Na3Sc2Pb3 [P63/mcm]; r2SCAN; formation energy per atom -0.37 eV atom⁻¹
rock-salt rubidium fluoride; r2SCAN; formation energy per atom -2.87 eV atom⁻¹ [experiment: formation enthalpy -557.7 kJ/mol, or -2.89 eV/atom (298 K)]
Ba2Ni2Ga [P-3m1]; r2SCAN+rVV10; formation energy per atom -0.24 eV atom⁻¹
HgIn4Te3 [P-43m]; r2SCAN+rVV10; formation energy per atom -0.21 eV atom⁻¹
BiGeTe3 [P-31m]; HSE06; formation energy per atom -0.20 eV atom⁻¹
LaMnSb3 [Pbcm]; r2SCAN+rVV10; formation energy per atom -0.71 eV atom⁻¹
SrTe3O8 [P42/m]; r2SCAN; formation energy per atom -1.56 eV atom⁻¹
La27Pt17Si [P1]; r2SCAN; formation energy per atom -1.03 eV atom⁻¹
Pd4Au3 [Immm]; revTPSS; formation energy per atom -0.07 eV atom⁻¹
GeTe3 [Pmm2]; r2SCAN+rVV10; formation energy per atom 0.06 eV atom⁻¹
Y2NiRh [Amm2]; r2SCAN; formation energy per atom -0.62 eV atom⁻¹
Sr15Ge17O48 [I4mm], NSP calculation; r2SCANh; formation energy per atom -2.37 eV atom⁻¹
Pr3Si2S8Cl [C2/c]; r2SCAN+rVV10; formation energy per atom -1.80 eV atom⁻¹
In4Se3S2 [C2/m]; r2SCAN+rVV10; formation energy per atom -0.63 eV atom⁻¹
Ca3La2Ag3TiF18 [P1]; PBE0; formation energy per atom -3.41 eV atom⁻¹
Ta2V2C3 [R-3m]; r2SCAN; formation energy per atom -0.62 eV atom⁻¹
xenon(II) fluoride nitrate [P21/c]; r2SCAN+rVV10; formation energy per atom -0.22 eV atom⁻¹
Cu15Zn4In [P4/mmm]; r2SCAN; formation energy per atom -0.05 eV atom⁻¹
Y4ThN5 [I4/m]; r2SCAN; formation energy per atom -1.92 eV atom⁻¹
Ca3InV4(PO4)8 [Cm]; r2SCAN+U; formation energy per atom -2.68 eV atom⁻¹
RuW23N48 [C222]; r2SCAN; formation energy per atom -0.24 eV atom⁻¹
bcc yttrium; r2SCAN+rVV10; formation energy per atom 0.14 eV atom⁻¹
Fe5Al6 [Immm]; r2SCAN; formation energy per atom -0.20 eV atom⁻¹
strontium dialuminate [C2/c]; HSE06; formation energy per atom -3.17 eV atom⁻¹